First-principles data

Formula; Symmetry; Functional; Remark; Static εr
Al4P3As; Cm; PBEsol; -; 10.8
Cu3In2AlO6; C2/m, No. 12; PBE; doubtful; 9.2